{"formula": "the reaction COOH* → COH* + O* on Ru(10-15)", "xc": "rev-vdW-DF2", "O-C separation at the saddle point for the dissociating bond [Å]": 1.91, "modulus of the imaginary harmonic frequency of the transition structure on a rigid slab [1/cm]": 432, "total net Bader charge of the adsorbed species in the TS geometry [e]": -0.88, "zero-point vibrational energy correction to the forward reaction barrier [eV]": -0.09}
{"formula": "HCOOH* → CHOH* + O* on Mo(111)", "xc": "rev-vdW-DF2", "O-C separation at the saddle point for the dissociating bond [Å]": 1.92, "modulus of the imaginary harmonic frequency of the transition structure on a rigid slab [1/cm]": 343, "total net Bader charge of the adsorbed species in the TS geometry [e]": -1.11, "zero-point vibrational energy correction to the forward reaction barrier [eV]": -0.02}